Simulation summary

With r2SCAN meta-GGA, we obtain for the FeB-type titanium monosilicide (210) surface (Pnma) a vacuum work function of 4.43 eV.

With r2SCAN meta-GGA, we obtain for the MgPd<sub>2</sub> (210) surface (Pnma) a vacuum work function of 4.41 eV.

With r2SCAN meta-GGA, we obtain for the iron carbide (11-22) surface (P6<sub>3</sub>22) a vacuum work function of 4.34 eV.

Calculations on the (111) surface of Y4ZrRh5 (P4/mmm) with r2SCAN meta-GGA yield a vacuum work function of 3.47 eV.